1. Fe2AuAl3 (space group P4/mmm): r²SCAN field gradient Vzz (Au) -7.85 ×10²¹ V/m², field gradient's asymmetry (Au) 0.00, quadrupole coupling size (Au) 104 MHz, highest NQR line (Au) 51.9 MHz
2. LaAgAu2 (space group Pmmn): r²SCAN field gradient Vzz (Au) 12.6 ×10²¹ V/m², field gradient's asymmetry (Au) 0.76, quadrupole coupling size (Au) 166 MHz, highest NQR line (Au) 90.8 MHz
3. Pd5Au2Te (space group I4/mmm): r²SCAN field gradient Vzz (Au) 3.26 ×10²¹ V/m², field gradient's asymmetry (Au) 0.00, quadrupole coupling size (Au) 43.2 MHz, highest NQR line (Au) 21.6 MHz
4. PdIrSe6 (space group P-1, no. 2): r²SCAN+rVV10 field gradient Vzz (Ir) 7.68 ×10²¹ V/m², field gradient's asymmetry (Ir) 0.82, quadrupole coupling size (Ir) 152 MHz, highest NQR line (Ir) 83.8 MHz
5. SrPtGe2 (space group R-3m, no. 166): r²SCAN field gradient Vzz (Ge) 0.50 ×10²¹ V/m², quadrupole coupling size (Ge) 2.36 MHz, highest NQR line (Ge) 0.393 MHz
6. Ba3Au2Zn4 (space group C2/m): r²SCAN field gradient Vzz (Au) 29.6 ×10²¹ V/m², field gradient's asymmetry (Au) 0.01, quadrupole coupling size (Au) 391 MHz, highest NQR line (Au) 196 MHz
7. TaAuZn2 (space group P4/mmm, no. 123): r²SCAN field gradient Vzz (Au) 7.58 ×10²¹ V/m², field gradient's asymmetry (Au) 0.00
8. La2Ir2Ga3 (space group C2/m, no. 12): r²SCAN field gradient Vzz (Ir) 22.6 ×10²¹ V/m², field gradient's asymmetry (Ir) 0.30
9. Sc8PtCu2 (space group C2/m, no. 12): r²SCAN field gradient Vzz (Pt) -7.88 ×10²¹ V/m², field gradient's asymmetry (Pt) 0.55
10. Mg3PtIn3Ge2 (space group P-62m): r²SCAN field gradient Vzz (Pt) 12.8 ×10²¹ V/m², field gradient's asymmetry (Pt) 0.00
11. FePt9In2 (space group P4/mmm): r²SCAN field gradient Vzz (Fe) 0.24 ×10²¹ V/m²
12. PtTl2 (space group I4/mcm, no. 140): r²SCAN field gradient Vzz (Pt) -14.7 ×10²¹ V/m², field gradient's asymmetry (Pt) 0.00
13. Ir2Pt (space group I4/mmm, no. 139): r²SCAN field gradient Vzz (Ir) -1.40 ×10²¹ V/m², field gradient's asymmetry (Ir) 0.00, quadrupole coupling size (Ir) 27.6 MHz, highest NQR line (Ir) 13.8 MHz, field gradient Vzz (Pt) 0.40 ×10²¹ V/m², field gradient's asymmetry (Pt) 0.00
14. La2VPt3Si4 (space group P-4m2, no. 115): r²SCAN field gradient Vzz (V) 0.16 ×10²¹ V/m²
15. PdAuBr4 (space group P-1, no. 2): r²SCAN+rVV10 field gradient Vzz (Au) 17.4 ×10²¹ V/m², field gradient's asymmetry (Au) 0.29, quadrupole coupling size (Au) 230 MHz, highest NQR line (Au) 117 MHz
16. Sc5Au2In4 (space group Pbam, no. 55): r²SCAN field gradient Vzz (Au) 15.2 ×10²¹ V/m², field gradient's asymmetry (Au) 0.21, quadrupole coupling size (Au) 200 MHz, highest NQR line (Au) 101 MHz
17. LaPd4Pt2 (space group I4/mmm, no. 139): r²SCAN field gradient Vzz (La) 1.37 ×10²¹ V/m², quadrupole coupling size (La) 6.84 MHz, highest NQR line (La) 1.46 MHz
18. Ti2Fe2RuIrAl2 (space group P-4m2): r²SCAN field gradient Vzz (Ti) -1.51 ×10²¹ V/m², field gradient's asymmetry (Ti) 0.67, quadrupole coupling size (Ti) 9.00 MHz, highest NQR line (Ti) 1.84 MHz, field gradient's asymmetry (Ru) 0.56
19. Cs4AuH2Cl (space group P2/m, no. 10): r²SCAN+rVV10 field gradient Vzz (Au) 2.01 ×10²¹ V/m², field gradient's asymmetry (Au) 0.48, quadrupole coupling size (Au) 26.6 MHz, highest NQR line (Au) 13.8 MHz
20. La4IrCu3 (space group Pmm2, no. 25): r²SCAN field gradient Vzz (Ir) -21.7 ×10²¹ V/m², field gradient's asymmetry (Ir) 0.08, quadrupole coupling size (Ir) 427 MHz, highest NQR line (Ir) 214 MHz
21. Ce3NiPt2InSn2 (space group Amm2, no. 38): r²SCAN field gradient Vzz (Pt) 43.6 ×10²¹ V/m², field gradient's asymmetry (Pt) 0.11
22. NaIrIn3 (space group Cmmm, no. 65): r²SCAN field gradient Vzz (Ir) -8.03 ×10²¹ V/m², field gradient's asymmetry (Ir) 0.86
23. Ba3NiAu (space group C2/m, no. 12): r²SCAN+rVV10 field gradient Vzz (Ni) 1.56 ×10²¹ V/m², field gradient's asymmetry (Ni) 0.17, quadrupole coupling size (Ni) 6.10 MHz, highest NQR line (Ni) 3.07 MHz, field gradient Vzz (Au) 8.05 ×10²¹ V/m², field gradient's asymmetry (Au) 0.24
24. Sr2Au6Ga3 (space group R-3c, no. 167): r²SCAN field gradient Vzz (Au) 21.3 ×10²¹ V/m², field gradient's asymmetry (Au) 0.64